First-principles data

r2SCAN meta-GGA predicts that Li2CrBr4 [C2/m] (+1.6% biaxial strain in the (010) plane, other dimensions held) has a mean electron mass of 1.73 m_e.
DFT-LDA predicts that C4H5N3O2 [P1] (-2% uniaxial strain along [010]) (remark: doubtful) has a mean electron mass of 2.65 m_e.